TiGa intermetallic in I4₁/amd, #141, (0 0 1)-oriented surface, 19.2 Å thin film | LDA | DOS near EF (about ±0.2 eV): 0.735 states/eV per atom
plutonium chloride (PuCl₃) in P6₃/m, #176, (0001)-oriented surface, 8.3 Å thin film | PBEsol (remark: doubtful) | DOS near EF (about ±0.2 eV): 1.909 states/eV per atom | degree of spin polarisation around EF: 100 %
WCuAl intermetallic in P3₁12, #151, (11-20)-oriented surface, 8.8 Å thin film | r2SCAN+SOC | DOS near EF (about ±0.2 eV): 0.679 states/eV per atom
Ca₂Mg₃Ag intermetallic in P6₃/mmc, #194, (10-10)-oriented surface, 15.8 Å thin film | HSE06 | DOS near EF (about ±0.2 eV): 0.605 states/eV per atom
BaPt₂In intermetallic in P6₃/mmc, #194, (10-10)-oriented surface, 4.0 Å thin film | PBEsol (remark: doubtful) | DOS near EF (about ±0.2 eV): 0.782 states/eV per atom
Ca₃Pt₄Ga₂ intermetallic in C2/m, #12, (0 1 0)-oriented surface, 8.5 Å thin film | WC | DOS near EF (about ±0.2 eV): 0.506 states/eV per atom
Rh₂BaGeP, (100)-cut slab, thickness t ≈ 8 Å | GAM | DOS near EF (about ±0.2 eV): 0.530 states/eV per atom
TiTa₈ intermetallic in I4/mmm, #139, (1 0 0)-oriented surface, 9.8 Å thin film | r2SCAN+SOC | DOS near EF (about ±0.2 eV): 0.887 states/eV per atom
NbRu₅Al₄ intermetallic in P4/mmm, #123, (1 1 0)-oriented surface, 4.3 Å thin film | r2SCAN | DOS near EF (about ±0.2 eV): 1.200 states/eV per atom
SrPdZnSn₂ intermetallic in P4/nmm, #129, (1 0 0)-oriented surface, 9.1 Å thin film | HSE06 (remark: doubtful) | DOS near EF (about ±0.2 eV): 0.435 states/eV per atom
L21 InCu₂Mn, (1 1 0)-oriented surface, 4.3 Å thin film | AM05 | DOS near EF (about ±0.2 eV): 0.660 states/eV per atom | degree of spin polarisation around EF: -17.91 % | largest local spin magnetic moment μ_spin: 3.883 μB
MnAu₃ intermetallic, (100)-cut slab, approximately 8 Å thick, with Ag on the outermost Au sites | r2SCAN | DOS near EF (about ±0.2 eV): 0.438 states/eV per atom | largest local spin magnetic moment μ_spin: 4.477 μB
Co3PtNi3 in P63/m, (0001) surface, 4.1 Å film | HSE06 | DOS near EF (about ±0.2 eV): 0.281 states/eV per atom | degree of spin polarisation around EF: -3.16 % | largest local spin magnetic moment μ_spin: 2.297 μB
TaW₂Mo₂ intermetallic in R-3m, #166, (0001)-oriented surface, 13.7 Å thin film | LDA | DOS near EF (about ±0.2 eV): 0.775 states/eV per atom
Au4Ag3Sn2 in C2/m, (110) surface, 7.7 Å film | MS1 | DOS near EF (about ±0.2 eV): 0.333 states/eV per atom
palladium tin antimonide (Pd₂Sn₄Sb) in R-3m, #166, (10-11)-oriented surface, 7.7 Å thin film | HSE06 | DOS near EF (about ±0.2 eV): 0.432 states/eV per atom
RuPt₈ intermetallic in I4/mmm, #139, (1 1 0)-oriented surface, 17.6 Å thin film | HISS | DOS near EF (about ±0.2 eV): 0.877 states/eV per atom
Hf₂CBi in P6₃/mmc, #194, (11-20)-oriented surface, 5.1 Å thin film | AM05 | DOS near EF (about ±0.2 eV): 0.600 states/eV per atom
Zr₄Ag₃ intermetallic in I4/mmm, #139, (1 0 0)-oriented surface, 6.7 Å thin film | r2SCAN | DOS near EF (about ±0.2 eV): 0.984 states/eV per atom
Ti₄Al intermetallic in Imma, #74, (1 0 0)-oriented surface, 8.8 Å thin film | HSE06 | DOS near EF (about ±0.2 eV): 0.929 states/eV per atom
Hf₂Au₈Zn intermetallic in Immm, #71, (0 0 1)-oriented surface, 6.3 Å thin film | PBEsol | DOS near EF (about ±0.2 eV): 0.324 states/eV per atom
Ta₅Ru intermetallic in Cmmm, #65, (0 1 0)-oriented surface, 6.8 Å thin film | r2SCAN | DOS near EF (about ±0.2 eV): 1.001 states/eV per atom
CrPd₄ intermetallic in I4/m, #87, (1 1 0)-oriented surface, 8.6 Å thin film | HSE06 (remark: not the ground state) | DOS near EF (about ±0.2 eV): 0.534 states/eV per atom | degree of spin polarisation around EF: 61.08 % | largest local spin magnetic moment μ_spin: 3.617 μB
PdNi₇ intermetallic in R-3m, #166, (11-20)-oriented surface, 3.8 Å thin film | PBEsol | DOS near EF (about ±0.2 eV): 1.781 states/eV per atom | degree of spin polarisation around EF: -78.71 % | largest local spin magnetic moment μ_spin: 0.868 μB